bare (110) face of molybdenum, reaction HexSH → C6H13* + S* + H* (in which further bonds part too; HexSH = hexanethiol), 1.12 nm² surface unit cell
functional: rev-vdW-DF2//r2SCAN+rVV10
remark: not checked against measurements; other bonds change too
reaction energy with the products still adsorbed, referenced to the separated reactants: -4.80 eV

dissociation of adsorbed CH3N into adsorbed CH2N and H on Ru(10-11)
functional: optB88-vdW//rev-vdW-DF2
remark: not checked against measurements
reaction energy with each species adsorbed separately: 0.09 eV

β-Si3N4(0001), surface coverage 6.0 NH2 nm⁻² and 6.0 NH nm⁻², reaction Hf-N-H* + TaCl5 → Hf-N-TaCl4* + HCl (next cycle's ligand exchange; following N-H* + HfCl4 → N-HfCl3* + HCl and then N-HfCl3* + NH3 → N-HfCl2(NH2)* + HCl and then N-HfCl2(NH2)* + NH3 → N-HfCl(NH2)2* + HCl and then N-HfCl(NH2)2* + NH3 → N-Hf(NH2)3* + HCl; the grafted Hf is bonded to one N and two NH2 of the surface), surface cell area 1.50 nm²
functional: RPBE//r2SCAN+rVV10
remark: not checked against measurements
reaction energy ΔE, separated reactants → separated products: -0.17 eV
energy of the separated products relative to the separated reactants, at the best site found: -0.34 eV
reaction energy ΔE, separated reactants → adsorbed products (before desorption): -1.29 eV
E_des (product): 1.12 eV

bare (110) face of tungsten, reaction MoCl5 → MoCl4* + Cl* at a full inhibitor layer of aniline (bound by aniline → C6H6N* + ½ H2; 2.0 per nm²), 1.48 nm² surface unit cell
functional: rev-vdW-DF2//r2SCAN+rVV10
remark: not checked against measurements; other bonds change too
reaction energy with the products still adsorbed, referenced to the separated reactants: -4.71 eV

reaction cyclo[CH2CH2CH2CH2CH2]* → cyclo[CH2CH2CH2CH2CH]* + H* on Si-terminated TiSi(210) (axes b < c < a)
functional: optB88-vdW//rev-vdW-DF2
remark: not checked against measurements
reaction energy with each species adsorbed separately: 0.47 eV

step in which adsorbed CCHCHCHCCH2CH2CO and adsorbed O react to give adsorbed CCHCHCHCCHCH2CO and adsorbed OH on Rh(111)
functional: rev-vdW-DF2
remark: not checked against measurements
reaction energy with each species adsorbed separately: 0.20 eV

a-SiO2 with a surface OH coverage of 4.1 per nm², reaction O-H* + SiH4 → O-SiH3* + H2, 1.45 nm² surface unit cell
functional: HSE06-D3(BJ)//r2SCAN+rVV10
remark: not checked against measurements; one patch of a glass that a learned potential made; the slab has a lower form
reaction energy with the products still adsorbed, referenced to the separated reactants: -0.84 eV
overall reaction energy, separated reactants to separated products: -0.80 eV
byproduct desorption energy, E_des: 0.05 eV

decomposition of CH3CCH3* into CH3CCH2* and H* over Si/Ti-terminated TiSi2(131) in the C54 phase (lattice constants ordered a < b < c)
functional: r2SCAN+rVV10//rev-vdW-DF2
remark: not checked against measurements
reaction energy with each species adsorbed separately: 0.09 eV

amorphous TiO2 with 4.1 OH per nm², reaction [C4H9S]* + Ru(tmm)(CO)3 → [C4H9S]Ru(tmm)(CO)2* + CO (Ru(tmm)(CO)3 = tricarbonyl(trimethylenemethane)ruthenium) at a full inhibitor layer of butanethiol (bound by BuSH + OH* → C4H9S* + H2O; 2.7 per nm²), 1.46 nm² cell
functional: rev-vdW-DF2//r2SCAN+rVV10
remark: not checked against measurements; one patch of a glass that a learned potential made
reaction energy with the products still adsorbed, referenced to the separated reactants: 0.54 eV
overall reaction energy, separated reactants to separated products: 0.51 eV

the reaction CH3CH(CH3)NCH2* → CH3CH(CH3)NCH* + H* on Al/Ni-terminated NiAl(110)
functional: optB88-vdW//rev-vdW-DF2
remark: not checked against measurements
reaction energy with each species adsorbed separately: -0.02 eV

bare (111) face of copper, reaction [C6H6N]* + SiH2I2 → I* + [C6H6N]SiH2I at a full inhibitor layer of aniline (bound by aniline → C6H6N* + ½ H2; 5.4 per nm²), less one molecule per cell,, 1.48 nm² surface unit cell
functional: optB88-vdW//r2SCAN+rVV10
remark: not checked against measurements
reaction energy with the products still adsorbed, referenced to the separated reactants: -2.22 eV
overall reaction energy, separated reactants to separated products: -1.43 eV

dissociation of adsorbed CH3NC into adsorbed CH2NC and H on Co(0001)
functional: rev-vdW-DF2
remark: not checked against measurements
reaction energy with each species adsorbed separately: 0.31 eV

SiHBr* → SiBr* + H* on the Si-terminated (10-11) surface of hexagonal MoSi2
functional: rev-vdW-DF2
remark: not checked against measurements
reaction energy with each species adsorbed separately: -0.49 eV